Simulation summary

[PBEsol] ordered MgS0.25Se0.75 in No. 6, [001] axis strained uniaxially by -1.2%: a = 6.710 angstrom, length of lattice vector b = 4.191 angstrom, lattice constant c = 7.140 angstrom, density = 3.028 g cm⁻³, mean nearest-neighbour distance = 2.506 angstrom, shortest bond length from Se to its first coordination sphere = 2.548 angstrom
[PBE] scandium indium oxide (ScIn3O6) in No. 146, -0.8% isotropic strain within the (0001) plane: a = 5.465 angstrom, lattice constant c = 14.79 angstrom, density = 6.322 g cm⁻³, mean nearest-neighbour distance = 2.114 angstrom, shortest bond length from Sc to its first coordination sphere = 2.077 angstrom, longest Sc–neighbour distance in the first coordination sphere = 2.203 angstrom